Calculated properties

Q: What does DFT-r2SCAN give for V2Re2FeSi [No. 65]?
A: The magnetic moment is 0.00 Bohr magnetons per atom.

Q: What does DFT-r2SCAN give for ordered Ge0.5Si0.5 [No. 51]?
A: The magnetic moment is 0.00 Bohr magnetons per atom.

Q: What does r2SCAN+rVV10 give for La3P2I [Immm]?
A: The magnetic moment is 0.00 Bohr magnetons per atom.

Q: What does DFT-r2SCAN give for K6PdTe2 [No. 189]?
A: The magnetic moment is 0.00 Bohr magnetons per atom.

Q: What does DFT-r2SCAN give for Sr2CuInO3S [No. 129]?
A: The magnetic moment is 0.00 Bohr magnetons per atom.

Q: What does r2SCAN+rVV10 give for Na2ZnPb [No. 63]?
A: The magnetic moment is 0.00 Bohr magnetons per atom.

Q: What does DFT-r2SCAN give for NbTcRhGa [F-43m]?
A: The magnetic moment is 0.00 Bohr magnetons per atom.

Task: estimate the r2SCAN+rVV10 result for KSiPTe [No. 9].
Answer: magnetic moment 0.00 Bohr magnetons per atom

Q: What does r2SCAN+rVV10 give for Y2PI2 [No. 166]?
A: The magnetic moment is 0.00 Bohr magnetons per atom.

Task: estimate the rev-vdW-DF2 result for NbWMoRe [F-43m].
Answer: magnetic moment 0.00 Bohr magnetons per atom

Q: What does r2SCAN+rVV10 give for Nd3HfAs5 [No. 193] (remark: 4f moments left out)?
A: The magnetic moment is 0.00 Bohr magnetons per atom.

Q: What does DFT-r2SCAN give for Ba7Hf6TiO21 [R-3]?
A: The magnetic moment is 0.00 Bohr magnetons per atom.

Q: What does DFT-r2SCAN give for La2Ti2O7 [Cmc21]?
A: The magnetic moment is 0.00 Bohr magnetons per atom.

Task: estimate the DFT-r2SCAN result for BaB2C4 [C2].
Answer: magnetic moment 0.00 Bohr magnetons per atom

Q: What does DFT-PBEsol give for YScS2 [Fd-3m]?
A: The magnetic moment is 0.00 Bohr magnetons per atom.

Q: What does r2SCAN+rVV10 give for RbFeS2 [No. 15]?
A: The magnetic moment is 0.00 Bohr magnetons per atom.